Computed values

reaction NH3* + Br* → NH2* + HBr* on Mo/Si-terminated tetragonal MoSi2(110)
functional: harmonic transition-state theory on RPBE//rev-vdW-DF2
log10 k_fwd (s⁻¹ per site, unit coverages) at 200 °C: -5.5
log10 k_fwd (s⁻¹ per site, unit coverages) at 300 °C: -2.5
log10 k_fwd (s⁻¹ per site, unit coverages) at 400 °C: -0.4
log10 of the reverse rate coefficient in s⁻¹ per surface site at 300 °C, for unit coverages of the reacting species: 9.8